Calculated properties

DFT (PBE) run on Li2NbBiO6 (#148) finished: volume per atom = 11.7 Å³/atom
DFT (PBEsol) run on Pb2ZnS2Se (#119) finished: volume per atom = 29.0 Å³/atom
DFT (LDA) run on WMo3N4 (P-3m1), +2% uniaxial strain along [1-100] finished: unit-cell edge length a = 2.854 Å, lattice constant c = 11.21 Å, mass density = 11.23 g/cm³, mean nearest-neighbour (NN) spacing = 2.148 Å, shortest N–neighbor distance in the first coordination shell = 2.144 Å, maximum first-shell N–neighbour separation r_max = 2.172 Å
hybrid DFT (HSE06) run on MgO, sheet finished: conduction band minimum below the vacuum level = 1.46 eV
DFT (LDA) run on MnFeNi6 (#123), +1.6% biaxial strain in the (001) plane finished: DOS near E_F (about ±0.4 eV) = 1.051 states/eV per atom, degree of spin polarisation around E_F = -10.32 %, maximum local spin moment = 2.852 Bohr magnetons, energy difference ΔE with respect to the unstrained lattice = 4.426 meV/atom, ⟨σ_∥⟩ (tension positive) = 4.205 GPa
DFT (r2SCAN) run on In2PN (P-4m2) (remark: without LO-TO splitting) finished: maximum zone-center phonon frequency (no LO-TO splitting) = 441 1/cm
SevenNet-l3i5 (machine-learned potential) run on Hf3TiO8 (Amm2) finished: heat of formation = -3.33 eV per atom
vdW-DF-cx run on WVS2Se2 (#156) finished: computed bandgap energy = 0.00 eV
MACE-MPA-0 (machine-learned potential) run on KLaBiTaO6 (#99) finished: volume per atom = 16.3 Å³/atom
DFT (PBE) run on fluorite TbO2 finished: net magnetization = 2.33 μB per atom
DFT (PBEsol) run on Y3GaO6 (#36), -0.5% uniaxial strain along [001] finished: m_e* = 0.46 m_e
DFT (PBE) run on tetragonal PbTiO3, +1.2% biaxial strain in the (100) plane finished: computed bandgap energy = 1.71 eV